Computed values

crystal & space group & system & measured & functional & remark & result \\
\hline
Co2Ir12Ni & I4/m & - & - & PET-OMat-S (machine-learned potential) & - & formation enthalpy 0.0 eV per atom \\
chromium(III) selenide (Cr2Se3) & P-31c & +1% (0001) biaxial strain & - & PBEsol+DMFT & - & largest long-lived d-shell local moment in the paramagnetic state 3.282 μ_B; maximum instantaneous local moment of a d shell 3.510 μ_B \\
Ni5Zn & Cmmm & - & - & LDA & - & net magnetization 0.3 μB per atom \\
As3KMg4 & R-3m & - & - & HSE06 & - & calculated lowest direct bandgap 1.543 eV; hole effective mass mh* harmonically averaged over directions 0.337 m_e \\
BaCa2InO4F & I4/mcm & on the lattice of BaCa2GaO4F & - & optPBE-vdW & - & calculated lowest direct bandgap 3.534 eV \\
B2 RuTi & Pm-3m & - & band gap 0 eV (B2, a metal, no gap) & AM05 & - & calculated band gap 0.0 eV \\
Ga3Zn & P4/mmm & +0.5% strain applied along the [110] axis & - & r²SCAN & - & DOS near EF (about ±0.2 eV) 0.371 states/eV per atom; mean carrier speed at the Fermi energy 12.62 10⁵ m/s; longitudinal stress in uniaxial tension (+) or compression (−) 0.512 GPa \\
Cl2F2Ru & Cmmm & - & - & MS-PBEl & not the ground state; doubtful & hole effective mass mh* harmonically averaged over directions 1.676 m_e \\
Hf4Ta3 & I4/mmm & - & - & HSE06 & - & DOS near EF (about ±0.2 eV) 1.208 states/eV per atom \\
Al2As2Ga3InSb4 & P1 & P1-type order, 43% pairs of dissimilar atoms & - & GGA-PBEsol & - & volume per atom 28 Å³ per atom \\
CuSn2Te3 & Immm & same cell size and shape as AgSn2Te3 & - & LDA & - & DOS near EF (about ±0.2 eV) 0.482 states/eV per atom \\
SnGeSSe & P21/m & - & - & GW (G₀W₀@PBEsol) & - & calculated band gap 1.1 eV \\